Simulation summary

At the r2SCAN level, Hf4Os5Si in P4/mmm shows a density of 17.35 g/cm3, a formation energy with respect to competing phases of 93 meV/atom, an energy of cohesion of 7.71 eV atom⁻¹ and a DOS at the Fermi level of 0.10 per eV per atom.

At the r2SCAN+rVV10 level, portlandite Ca(OH)2 shows a density of 2.34 g/cm3, a formation energy with respect to competing phases of -40 meV/atom and an energy of cohesion of 4.57 eV atom⁻¹. When it is measured, the density is 2.24 g/cm³ (293 K) and the cohesive energy is 2097.9 kJ/mol (298.15 K, enthalpy of atomisation at 298 K).

At the r2SCAN level, LiSrAlF6 in P6_322 shows a density of 3.43 g/cm3, a formation energy with respect to competing phases of -4 meV/atom and an energy of cohesion of 5.23 eV atom⁻¹. Experimentally, LiSrAlF6 (trigonal, P-31c) has a density of 3.45 g/cm³ (300 K).

At the r2SCAN+U level, MgTiO3 in P-31c (without spin polarization) shows a density of 3.83 g/cm3. In experiments on MgTiO3 (geikielite, R-3), the density is 3.976 g/cm³ (single crystal, natural mineral, may contain a little Fe, specific gravity).

At the r2SCAN+rVV10 level, NiGa2S4 in P-3m1 shows a density of 3.99 g/cm3.

According to r2SCAN+rVV10, K2LiLuBi2 in P-4m2 has a density of 5.51 g/cm3, a formation energy with respect to competing phases of -42 meV/atom and an energy of cohesion of 2.92 eV atom⁻¹.

According to r2SCAN, KNaMnS6 in R3 has a density of 2.66 g/cm3, a formation energy with respect to competing phases of 64 meV/atom and an energy of cohesion of 3.27 eV atom⁻¹.

At the r2SCAN level, CdGeN2 in I-42d shows a density of 6.78 g/cm3, a formation energy with respect to competing phases of 10 meV/atom and an energy of cohesion of 3.73 eV atom⁻¹.

At the r2SCAN+rVV10 level, MnSbS2Cl in Pnma shows a density of 4.01 g/cm3, a formation energy with respect to competing phases of 37 meV/atom and an energy of cohesion of 3.62 eV atom⁻¹.

At the r2SCAN level, TlCrS2 in R-3m shows a density of 6.41 g/cm3, a formation energy with respect to competing phases of 17 meV/atom, an energy of cohesion of 3.70 eV atom⁻¹ and a DOS at the Fermi level of 0.02 per eV per atom.

At the PBE level, BeMn(OH)4 in P21 shows a density of 2.30 g/cm3, a formation energy with respect to competing phases of 49 meV/atom and an energy of cohesion of 4.33 eV atom⁻¹.

According to PBE, CdZnSi2As4 in I-42m has a density of 4.72 g/cm3, a formation energy with respect to competing phases of 75 meV/atom, an energy of cohesion of 2.94 eV atom⁻¹ and a DOS at the Fermi level of 0.04 per eV per atom.

At the r2SCAN level, LaAuSn in P-6m2 shows a density of 9.42 g/cm3, a formation energy with respect to competing phases of 49 meV/atom, an energy of cohesion of 4.45 eV atom⁻¹ and a DOS at the Fermi level of 0.71 per eV per atom.

According to r2SCAN, ReNiAs2 in P2_1/m (without spin polarization) has a density of 11.10 g/cm3, an energy of cohesion of 4.59 eV atom⁻¹ and a DOS at the Fermi level of 0.368 per eV per atom.

At the r2SCAN+U level, CsFeRu2O8 in C2/m shows a density of 4.14 g/cm3 and a formation energy with respect to competing phases of 89 meV/atom.

At the r2SCAN level, YRu3Si2 in Imma shows a density of 7.83 g/cm3, a formation energy with respect to competing phases of 101 meV/atom, an energy of cohesion of 6.10 eV atom⁻¹ and a DOS at the Fermi level of 0.76 per eV per atom.

According to r2SCAN, Sc3SiC4 in Immm (no spin) has a density of 3.94 g/cm3, an energy of cohesion of 6.37 eV atom⁻¹ and a DOS at the Fermi level of 0.25 per eV per atom.

According to r2SCAN+U, Ba2CrOsO6 in P6_3/mmc has a density of 7.73 g/cm3 and a formation energy with respect to competing phases of 37 meV/atom.

At the r2SCAN level, TeO2 in Pnma shows a density of 6.33 g/cm3, a formation energy with respect to competing phases of 126 meV/atom and an energy of cohesion of 3.58 eV atom⁻¹. Experiment gives TeO2 (P41212) a cohesive energy of 3.57 eV per atom (heats of formation). Experiment gives TeO2 (paratellurite, P41212) a density of 6 g/cm³ (293 K).

At the r2SCAN level, defect pyrochlore TlTaO3 shows a density of 9.50 g/cm3 and an energy of cohesion of 6.19 eV atom⁻¹.

According to r2SCAN, Ba2Y5H12 in I4/mmm has a density of 4.21 g/cm3, a formation energy with respect to competing phases of 38 meV/atom, an energy of cohesion of 3.47 eV atom⁻¹ and a DOS at the Fermi level of 0.27 per eV per atom.

At the r2SCAN level, RbCd4S4Cl in P3m1 shows a density of 4.29 g/cm3, a formation energy with respect to competing phases of 54 meV/atom and an energy of cohesion of 2.84 eV atom⁻¹.

At the r2SCAN level, cubic pyrochlore AgSbO3 shows a density of 6.78 g/cm3, a formation energy with respect to competing phases of -54 meV/atom and an energy of cohesion of 3.94 eV atom⁻¹.

According to r2SCAN, WMoB4 in P-6m2 has a density of 9.79 g/cm3, an energy of cohesion of 6.79 eV atom⁻¹ and a DOS at the Fermi level of 0.24 per eV per atom.